NiIrTa (space group Pnma, orthorhombic), on the lattice of TaIrSi by PBEsol → density of states within about 0.4 eV of the Fermi level 1.003 states/eV per atom